Calculated properties

α-Al<sub>2</sub>O<sub>3</sub>, Y<sub>Al</sub>–C<sub>O</sub> complex, charge +1, spin 1/2, about C1 symmetry, nucleus: O with 4 Al at 1.84 to 1.99 Å, 2.49 Å from the atom with the most spin
functional: HSE
remark: a lower, rearranged state exists
isotropic part of the ¹⁷O hyperfine tensor: -22.7 MHz
¹⁷O anisotropic hfi parameter (A∥ − a)/2: -10.3 MHz
eQV_zz/h at the ¹⁷O nucleus: 2.50 MHz
asymmetry of the EFG tensor: 0.27
net spin within the atom's Voronoi cell: 0.059 electrons
PAW-sphere s spin population of the atom: 0.003 electrons